PBEsol predicts that GaNiV (space group P6₃/mmc) has an average DOS within approximately ±0.2 eV of the Fermi level of 1.018 states/eV per atom, a G_Hill of 75.92 GPa, a Hill Young's modulus E_H of 200.8 GPa, an elastic stiffness c11 of 335.4 GPa, an elastic stiffness c12 of 143.5 GPa and an elastic stiffness c13 of 118.5 GPa. HSE06 predicts that the (010) facet of Sc₆AsS₅ (space group C2/m) (film thickness 16.5 Å) has an average DOS within approximately ±0.2 eV of the Fermi level of 0.340 states/eV per atom. LDA gives the (110) facet of CrNb₃ (space group Fm3̄m) (film thickness 9.0 Å) an average DOS within approximately ±0.2 eV of the Fermi level of 1.163 states/eV per atom. HSE06 predicts that YGaGe (space group P3m1) has an average DOS within approximately ±0.2 eV of the Fermi level of 0.139 states/eV per atom. r2SCAN predicts that the (001) surface of Au2Ag (space group I4/mmm) (6.1 Å film) has an average DOS within approximately ±0.2 eV of the Fermi level of 0.316 states/eV per atom. LDA gives the (001) facet of Au₂PdMg₈ (space group Immm) (film thickness 12.5 Å) an average DOS within approximately ±0.2 eV of the Fermi level of 0.376 states/eV per atom. r2SCAN gives the (001) facet of Rh₄MgSe₈ (space group F4̄3m) (film thickness 10.4 Å) an average DOS within approximately ±0.2 eV of the Fermi level of 0.591 states/eV per atom. r2SCAN gives the (100) facet of MoZr₂N₃ (space group C2/m) (film thickness 5.7 Å) an average DOS within approximately ±0.2 eV of the Fermi level of 0.298 states/eV per atom. mTASK gives a slab cut parallel to the (100) plane of SnMgP (thickness: approx. 9 Å, indexing: ordered cell, substitution: Cd for outermost Mg) (remark: doubtful) an average DOS within approximately ±0.2 eV of the Fermi level of 0.277 states/eV per atom. r2SCAN gives In₂ZnRh₂ (space group P4/mbm) an average DOS within approximately ±0.2 eV of the Fermi level of 0.387 states/eV per atom. r2SCAN gives the (001) facet of NiZr₂Ge₂ (space group C2/m) (film thickness 8.5 Å) an average DOS within approximately ±0.2 eV of the Fermi level of 0.930 states/eV per atom. LDA gives the (100) facet of PdCoP (space group P4/nmm) (film thickness 5.3 Å) an average DOS within approximately ±0.2 eV of the Fermi level of 0.566 states/eV per atom.